| compound | space group | theory | remark | ΔHf [eV atom⁻¹] |
|---|---|---|---|---|
| Rh3Au | Pm-3m | DFT (PBEsol) | - | 0.20 |
| Sc2PtAgAl4 | Amm2 | SevenNet-0 (machine-learned potential) | - | -0.66 |
| AgC4N3 | Ima2 | DFT (LDA) | doubtful: it includes the strain energy of another functional's geometry | 0.51 |
| HgCd6Te7 | I-4m2 | DFT (r2SCAN) | - | -0.51 |
| HfSi3C4 | Amm2 | hybrid DFT (HSE06) | doubtful: it includes the strain energy of another functional's geometry | -0.09 |
| SnTiH6 | Fm-3m | rSCAN | - | 0.32 |
| Pb2Ti2O5 | P4/mmm | hybrid DFT (HSE06) | - | -2.07 |
| TaRuCu3Pt | Cc | DFT (r2SCAN) | - | -0.09 |
| Mo2SSeTe2 | P3m1 | r2SCAN+rVV10 | - | -0.56 |
| H8P2ClF | F-43m | WC | - | -0.43 |
| La5Zn2Sn | I4/mcm | AM05 | doubtful: it includes the strain energy of another functional's geometry | -0.34 |
| Co3As | Pm-3n | hybrid DFT (HSE06) | doubtful: it includes the strain energy of another functional's geometry | 0.03 |
| CuInSb | I4mm | DFT (r2SCAN) | - | 0.20 |
| MnFe2Co | I4/mmm | RPA@PBEsol | doubtful: it includes the strain energy of another functional's geometry | 0.09 |
| Hf2ScN | P63/mmc | MACE-MPA-0 (machine-learned potential) | - | -0.95 |
| Pb2Hg2ZnSe5 | I-4m2 | PET-MAD-S 1.6 (machine-learned potential) | - | -0.40 |